Computed values

With PBEsol, we obtain for InAlBP3 (Imm2) an a-axis lattice constant of 3.652 Å, a unit-cell parameter b of 3.681 Å, a unit cell dimension c of 16.61 Å, a crystallographic density Dx of 3.653 g/cm3, an avg. NN distance rNN of 2.236 Å and a shortest interatomic distance of 2.097 Å.

Calculations on the (110) face of V₅Cr₃ (P4/mmm) (8.2-Å-thick slab) with HSE06 (remark: doubtful: it includes the strain energy of another functional's geometry) yield a surface formation energy of 2.94 J m-2.

Calculations on the V_Sb (q = 0) defect in ordered LaAs₀.₈Sb₀.₂ (Immm) (50 atoms/cell) with r2SCAN+SOC yield a density of states within about 0.4 eV of the Fermi energy of 0.202 states/eV per atom.

With PET-MAD-S 1.6 (machine-learned potential), we obtain for Sr₂AuAl (R3m) a lowest Γ-point phonon frequency excluding acoustic modes (imaginary reported as negative) of 74.42 cm⁻¹.

With r2SCAN+rVV10, we obtain for Pd₄Cu₅ (I4/mmm) a formation energy per atom of -0.08 eV/atom.

With r²SCAN, we obtain for Ta2CuAl5 (P4/mmm) a density of states within about 0.4 eV of the Fermi energy of 0.497 states/eV per atom.

With r²SCAN, we obtain for the Nb_Cr defect in MgCoCrS₄ (Imma) (site fraction 1/4) a ΔE_sub of 0.63 eV.

Calculations on a (010) film of BaRh2In5 (about 8 Å thick (on the ordered crystal's own axes)) with HSE06 yield a calculated bandgap energy of 0.00 eV.

Calculations on Ba₂Mg₂BiSbH₂ (P2₁/m) with r²SCAN yield a B0 of 32 GPa.

With PET-MAD-S 1.6 (machine-learned potential), we obtain for Sc5SiSe3S (Cm) an isotropic shear modulus μ (Hill approximation) of 54.52 GPa, a Young's modulus (Voigt–Reuss–Hill average) of 133.8 GPa, a maximum phonon frequency at Γ (simulation cell) of 387.8 cm⁻¹, an enthalpy of mixing ΔH_mix from the I4/m end members Sc₅SiSe₄ and Sc₅SiS₄ of 7.468 meV per atom, a ν (Hill average) of 0.227 and a vL (polycrystal) of 5.967 km/s.

Calculations on the Ag_Mg defect in MgCdZnO₃ (C2/m) (site fraction 1/6) with HSE06 (remark: doubtful: it includes the strain energy of another functional's geometry) yield a ΔE_sub of 6.18 eV.

With PET-OMAD-S (machine-learned potential), we obtain for the (100) face of Hf₂Al (I4/mcm) (13.5-Å-thick slab) a surface formation energy of 2.09 J m-2.

Calculations on a neutral Sb-on-Sn antisite (next to 11 Ag and 1 Cu) in Ag11CuSn3Sb (Pmm2) (32-atom cell) with r2SCAN+D3(BJ)-ATM yield a density of states within about 0.4 eV of the Fermi energy of 0.244 states/eV per atom.

Calculations on Sr₃Zn₆Al₃SiGe₂ (C2) with SevenNet-l3i5 (machine-learned potential) yield an isotropic shear modulus μ (Hill approximation) of 19.92 GPa, a Young's modulus (Voigt–Reuss–Hill average) of 53.22 GPa, a maximum phonon frequency at Γ (simulation cell) of 276.4 cm⁻¹, an enthalpy of mixing ΔH_mix from the Imm2 end members SrZn₂AlSi and SrZn₂AlGe of -1.873 meV per atom, a ν (Hill average) of 0.336 and a vL (polycrystal) of 4.049 km/s.

With HSE06, we obtain for As substituting for Se in Zn4SeTe3 (P-43m) (1 in 4) a calculated widest DOS gap near the Fermi level EF of 1.897 eV and a calculated E_gap (HOMO-LUMO) of 0.000 eV.

Calculations on the (001) face of Ta₂AlO₆ (P4₂/mnm) (13.4-Å-thick slab) with PBEsol yield a work function Φ of 4.78 eV.

With BLYP, we obtain for the Au_Rh defect (next to 12 Nb and 2 Rh) in Nb₁₃Rh₃ (Amm2) (site fraction 1/6) a density of states within about 0.4 eV of the Fermi energy of 0.878 states/eV per atom.

Calculations on a neutral Ni-on-In antisite (site 1 of 2) in NiIn2Te4 (I-4) (35-atom cell, from the pure elements) with PBEsol yield a formation energy E_f of 0.66 eV.

Calculations on ordered In₀.₈Al₀.₂P₀.₈Sb₀.₂ (Imm2) with HSE06 yield a calculated bandgap energy of 0.99 eV.

Calculations on V₂CdBr₆ (C2/m) with LDA (remark: not the ground state) yield a mean atomic volume of 24.9 Å³ per atom.

With MS-PBEl, we obtain for the (112̄0) face of Hf₃C₂ (R3̄m) (9.8-Å-thick slab) (remark: doubtful: it includes the strain energy of another functional's geometry) a surface formation energy of 2.86 J m-2.

With HSE06, we obtain for Ba₄SrCaO₆ (C2/m) (remark: doubtful: two programs disagree under PBEsol) a formation energy per atom of -2.66 eV/atom.

With PBEsol, we obtain for the V_Co (q = 0) defect (site 1 of 2) in MgCo (Fd3̄m) (24-atom simulation cell, Co-rich chemical potentials) a formation energy E_f of 1.80 eV.

Calculations on Ta3W3Mo2 (Immm) with r²SCAN yield a mean atomic volume of 16.5 Å³ per atom.

Calculations on SrRu2P2 (I4/mmm) with r2SCAN-L yield a density of states within about 0.4 eV of the Fermi energy of 0.344 states/eV per atom.

With HSE06, we obtain for In₂CrAlO₆ (R3) a calculated E_gap (HOMO-LUMO) of 3.505 eV and a largest local spin magnetic moment μ_spin of 2.604 μ_B.

Calculations on the P_N defect in Ti₇GaN₂ (Fm3̄m) (site fraction 1/8) with HSE12 (remark: doubtful: the average over energy may be far from the value at the Fermi level itself, and can even change the other way) yield a density of states within about 0.4 eV of the Fermi energy of 0.586 states/eV per atom.

Calculations on PdAu₂Sn₂Sb₂ (C2/m) with HISS+SOC yield a density of states within about 0.2 eV of the Fermi energy of 0.354 states/eV per atom.

With optB88-vdW, we obtain for the Sc_Nb defect in A15 Nb₃Te (site fraction 1/24) (remark: doubtful: it includes the strain energy of another functional's geometry) a ΔE_sub of -0.56 eV.

Calculations on the Pd_Pt defect in Mo₅RuPtAl (Pmm2) (site fraction 1/4) with r2SCAN+rVV10 yield a density of states within about 0.4 eV of the Fermi energy of 0.580 states/eV per atom.

Calculations on the Sb_Si defect in TiTa₂Si₂ (P4/mbm) (site fraction 1/12) with vdW-DF-cx (remark: doubtful: it includes the strain energy of another functional's geometry) yield a ΔE_sub of 2.89 eV.

With PBEsol, we obtain for the V_Te (q = 0) defect (site 1 of 6) in Sc₂Te₃ (P1̄) (40 atoms/cell) (remark: doubtful: the moment doesn't fit the electron count, so bands are partly filled on this k-mesh) a net spin magnetisation per cell of 0.972 μ_B and a largest local spin magnetic moment μ_spin of 0.130 μ_B.